Calculated properties

Task: estimate the EAM (force field) result for the (010) face of orthorhombic Co3NiCu3 intermetallic in Imm2, #44 (t_film = 3.5 Å).
Answer: surface energy γ 1.86 J m⁻²

Task: estimate the r2SCAN+rVV10 result for a Se atom occupying an Al lattice site (Se_Al) in delafossite CuAlO2 in R-3m, #166 (sublattice concentration 1/7).
Answer: energy of substitution 10.54 eV

Q: What does LDA give for rhombohedral KBiSeTe(11-20) surface in R3m, #160 (t_film = 4.4 Å)?
A: The CBM depth below vacuum is 2.95 eV.

Task: estimate the r2SCAN+rVV10 result for Cu substituting for Ga in Co3GaAl2 in P4/mmm (1 in 4).
Answer: electronic DOS in a window of about ±0.4 eV centered on the Fermi energy 0.392 states/eV per atom

Task: estimate the LDA result for Sc5GaN6 in C2/m.
Answer: calculated widest DOS gap near the Fermi level EF 0.348 eV and calculated gap between the highest occupied and lowest unoccupied levels 0.348 eV

Q: What does MS-PBEl give for the (100) face of tetragonal hafnium tungsten silicide (Hf2WSi2) in P4/mbm, #127 (t_film = 13.2 Å)?
A: The work function Φ is 3.99 eV.

Task: estimate the rVV10 result for tetragonal Mn3CoNi4Al8 intermetallic in I4/mmm, #139.
Answer: total magnetic moment per atom 0.30 μB per atom

Task: estimate the rMS-RPBEl result for a P atom occupying a N lattice site (P_N) (next to 3 Nb and 3 V) in hexagonal niobium vanadium nitride (Nb3V2N5) in P-6m2, #187 (sublattice concentration 1/20) (remark: doubtful: it includes the strain energy of another functional's geometry).
Answer: energy of substitution 2.47 eV

Task: estimate the PBEsol result for a Ti atom occupying a Ta lattice site (Ti_Ta) in trigonal tantalum rhenium silicide (TaReSi) in P31m, #157 (sublattice concentration 1/9).
Answer: electronic DOS in a window of about ±0.4 eV centered on the Fermi energy 0.541 states/eV per atom

Task: estimate the TM result for a Na atom occupying a Mo lattice site (Na_Mo) in rhombohedral MoB2 (sublattice concentration 1/8).
Answer: electronic DOS in a window of about ±0.4 eV centered on the Fermi energy 0.257 states/eV per atom

Task: estimate the r²SCAN result for monoclinic strontium hafnium titanium oxide (Sr4Hf3TiO11) in Pm, #6.
Answer: electronic DOS in a window of about ±0.4 eV centered on the Fermi energy 0.153 states/eV per atom and mixing energy relative to Sr4Ti4O11 and Sr4Hf4O11 in the Pmm2 structure 7.210 meV atom⁻¹

Task: estimate the PBEsol result for neutral antisite Ir on the Co sublattice (Ir_Co) (site 2 of 2) in tetragonal Mn2IrCo2PtGa2 in P-4m2, #115 (32 atoms per supercell).
Answer: electronic DOS in a window of about ±0.4 eV centered on the Fermi energy 0.420 states/eV per atom, spin polarization ratio near the Fermi energy 61.40 %, total magnetic moment per cell 36.15 Bohr magnetons and largest on-site spin moment 3.238 Bohr magnetons